Calculated properties

HSE06 on HSE06+D3(BJ) geometries predicts that an Al atom (bonded to 4 O at 1.81 to 1.85 Å and 1 F at 2.04 Å; bonded to the added F; 3.0 Å into the amorphous Al2O3 from the interface) at an O dangling bond (backed by two Al) with F in place of the O (charge 0; 2.0 Å into the amorphous Al2O3 from the interface) in a stack of amorphous Al2O3 on monolayer MoS2 (remark: one small model of the interface) has an intrinsic-atomic-orbital (IAO) charge of Al (ground state) of 1.38 e.
r2SCAN+rVV10 predicts that AlN with 4.17% cation-site Sb doping in the layered-hexagonal (h-BN-type) phase, layers held planar (zero external stress, random alloy modelled by one Al46Sb2N48 SQS) (remark: not checked against measurements) has an energy relative to the wurtzite phase of 274.1 meV per formula unit.
r2SCAN+rVV10 predicts that single Nb atom on freestanding 1H-phase MoTe2 monolayer with two Te vacancies on opposite faces at nearest sites (remark: not checked against measurements; leaving the opening costs more) has a barrier to pass through the sheet from where it lands of 0.90 eV.
DD-RSH-CAM + a hydrogenic model with r2SCAN's band mass predicts that As on S's site in galena (PbS) (space group Fm-3m) (remark: spin-orbit coupling matters here, and is left out; this method missed its lab check) has a transition level above valence band (0/-1) of 0.00 eV and a transition level below conduction band (0/-1) of 0.59 eV.
rev-vdW-DF2 with spin-orbit coupling predicts that WS2 (N = 6) in the AbA–CaC–BcB–CaC–AbA–BcB stacking order (stacking written from the bottom layer up, anion sites capitalized) (remark: not checked against measurements) has a share of the conduction band minimum on layer 5 from the bottom of 7 % and a share of the conduction band minimum on layer 6 from the bottom of 1 %.
r2SCAN+rVV10 gives anatase TiO2 co-doped with 1 Al and 1 V on Ti sites per 16 formula units (most favorable arrangement found, cell and ions relaxed, space group Pm, axes referred to ideal anatase, a ≤ b) (remark: not checked against measurements) a lattice constant a of 3.760 Å, a lattice constant b of 3.765 Å, a lattice constant c of 9.477 Å, a volume per formula unit of 33.54 Å³ and a largest deviation of a cell angle from 90° of 0.2 degrees.
HSE06//r2SCAN+rVV10 predicts that GaN(10-10) + 6.1 F/nm² (adsorbed on the bare surface) (0.99 nm^2 surface supercell) (remark: a rebuilt layer, which a real surface needn't reach) has a highest occupied level of the slab's upper half (relative to vacuum) of -6.67 eV and a lowest unoccupied level of the slab's upper half (relative to vacuum) of -3.75 eV.
HSE06 ΔSCF on r2SCAN+rVV10 geometries predicts that an O atom (in C5H7CuO2; bonded to C and Cu; one of 2 alike) of the adsorbed product of the step O-H* + Cu(acac)2 → O-Cu(acac)* + Hacac on silanol-terminated SiO2 (α-cristobalite, (101) face) with 4.9 single ≡Si–OH sites per nm² (adsorption density 0.61 nm⁻²) (remark: its lab check passed, but had no case like this; the product may have lower forms) has a core-level O 1s binding energy (from the vacuum level of the adsorbate-free surface, calibrated to one measured line) of 537.93 eV and a core-level O 1s binding-energy shift (relative to the substrate's own line) of -0.02 eV.